Simulation summary

r2SCAN run on zinc blende Zn0.67Mg0.33O with uncompensated vacancies on 2.08% of the O sites, relaxed lattice parameters and positions (zero stress), one Zn32Mg16O47 SQS, no configurational averaging (remark: not checked against measurements) finished: energy relative to the wurtzite phase = 27.3 meV per formula unit
r2SCAN run on ruthenium in #225, glide on (111) with slip vector 1/6[11-2], 2% biaxial tensile strain in the plane finished: slip vector length = 1.576 Å
r2SCAN+rVV10 run on 1,3-dimethylimidazol-2-ylidene adsorbed on α-cristobalite SiO2(101) with 4.9 single silanols per nm², coverage 0.61 per nm², reacted: C5H9N2 (with H from the surface, unbound) finished: nonlocal dispersion term of the adsorption energy = -0.38 eV
harmonic transition-state theory on optB88-vdW//rev-vdW-DF2 run on the reaction HCOOH* → HCO* + OH* on Ir(111) precovered with 11.6 F per nm², 1.03 nm² cell (remark: the same calculation in rev-vdW-DF2 missed its lab check on clean surfaces' barriers) finished: log10 of the forward rate constant in s⁻¹ (200 °C) = 5.2, log10 of the forward rate constant in s⁻¹ (300 °C) = 6.4, log10 of the forward rate constant in s⁻¹ (400 °C) = 7.3, log10 of the backward rate constant in s⁻¹ (300 °C, per site at unit coverages) = 9.7